Simulation summary

We ran r2SCAN on Ir2Sn3 (No. 194) and found that its total magnetic moment per atom is 0.00 μB per atom. When Ti7Bi (No. 65) is calculated with r2SCAN+rVV10, the total magnetic moment per atom is 0.00 μB per atom. We ran r2SCAN on SnGe2Si (I-42d) and found that its total magnetic moment per atom is 0.00 μB per atom. We ran r2SCAN+rVV10 on In3BiTe (No. 11) and found that its total magnetic moment per atom is 0.00 μB per atom. When Zn2Ta2VO8 (No. 15) is calculated with HSE06, the total magnetic moment per atom is 0.00 μB per atom. We ran optB86b-vdW on yellow thallous iodide and found that its total magnetic moment per atom is 0.00 μB per atom. We ran r2SCAN on Sc4Te5 (No. 12) and found that its total magnetic moment per atom is 0.00 μB per atom. When Sr3GdRhO6 (No. 167) is calculated with r2SCAN (remark: the magnetic order is undecided), the total magnetic moment per atom is 0.64 μB per atom.